Y2O3 [P6/mmm, hexagonal] by GW (G0W0 from PBE) → computed min. direct gap 3.882 eV; vs measured: Y2O3 (cubic, Ia-3): band gap 5.6 eV
ScGaP2O8 [P-4, tetragonal] by DFT-PBEsol → formation energy -2.53 eV atom⁻¹
Ru5Rh [P-6m2, hexagonal] by DFT-r2SCAN → average DOS within approximately ±0.2 eV of the Fermi level 0.842 states/eV per atom
TaNbO5 [P2/m, monoclinic], (001) biaxial strain, ε = +1.2% by DFT-r2SCAN → computed min. direct gap 3.096 eV
CoSi [F-43m, cubic] by DFT-r2SCAN (remark: doubtful: it includes the strain energy of another functional's geometry) → total-energy difference E − E_P213 994.5 meV atom⁻¹
c-HfO2 by DFT-PBE → density 10.71 g cm⁻³, mean distance to the closest neighbouring atom 2.196 Å, lattice constant a 5.072 Å, average distance from the Hf site to its 8 nearest neighbors 2.196 Å; vs measured: density 10.3 g/cm³ (fluorite, high-temperature phase), a = 5.11 Å (cubic)
NiAgAl2 [R-3m, rhombohedral] by DFT-PBEsol → formation energy -0.25 eV atom⁻¹
MgAlCH [P4/mmm, tetragonal], uniaxially strained by -0.75% along [110] by RPBE → average DOS within approximately ±0.2 eV of the Fermi level 0.113 states/eV per atom, energy difference ΔE with respect to the unstrained lattice 0.277 meV atom⁻¹, uniaxial tensile stress (negative in compression) -1.167 GPa
Sr2PbSnO6 [Fm-3m, cubic] by MS2 (remark: doubtful: it includes the strain energy of another functional's geometry) → formation energy -2.08 eV atom⁻¹
Pb2SnSe2Te [Immm, orthorhombic] by MACE-MPA-0 (machine-learned potential) → frequency of the lowest Γ-point optical mode (negative values denote imaginary frequencies) -35.93 cm^-1
Ba5V4AgO15 [R-3m, rhombohedral] by PBE+U → formation energy -2.69 eV atom⁻¹
CsLaP2O7 [P4/mmm] by SevenNet-l3i5 (machine-learned potential) → frequency of the lowest Γ-point optical mode (negative values denote imaginary frequencies) -334.9 cm^-1